{"formula": "pristine (110) facet of W", "case": "ordered monolayer of the carboxylic acid C11H5F17O2 (R-COOH → RCOO* + ½ H2, R = 1H,1H,2H,2H-perfluorodecyl)", "xc": "optB88-vdW on rev-vdW-DF2 geometries", "remark": "not checked against measurements; a small difference, which magnifies errors", "reaction energy per added molecule (on going from 2.36 to 2.83 per nm², negative if favourable) [eV]": -3.3}
{"formula": "acid-hydrolytic rupture of the Si–N linkage of Si(NH2)F2-NH2 (a molecular model of silicon nitride) by H3O⁺ in aqueous media", "case": "with 3 extra explicit water molecules and 1 M etchant, via an associative route", "xc": "DLPNO-CCSD(T)/CBS//B3LYP-D4 plus ωB97M-V/SMD solvation", "remark": "this method missed its lab check", "Gibbs energy of the reactant complex relative to the separated reactants (25 °C) [kJ/mol]": 31.1, "Gibbs energy of the first intermediate relative to the separated reactants (adduct, 25 °C) [kJ/mol]": -17.0, "Gibbs energy of the second transition state relative to the separated reactants (H transfer, 25 °C) [kJ/mol]": -13.5, "Gibbs energy of the second intermediate relative to the separated reactants (adduct, 25 °C) [kJ/mol]": -19.7, "Gibbs energy of the third intermediate relative to the separated reactants (adduct, 25 °C) [kJ/mol]": -20.6, "Gibbs energy of the fourth intermediate relative to the separated reactants (adduct, 25 °C) [kJ/mol]": -74.1}